{"formula": "P1 Ta1", "sg": "I4_1md, No. 109", "case": "(110) surface, 4.7 Å film", "xc": "GGA-PBEsol", "E_vac − EF [eV]": 4.65}
{"formula": "C1 Hf1", "case": "thin film exposing the (001) face, about 12 Å thick, with Nb for the outermost Hf", "xc": "GGA-PBEsol", "mean density of states in a window of roughly ±0.2 eV centred on EF [states/eV per atom]": 0.178}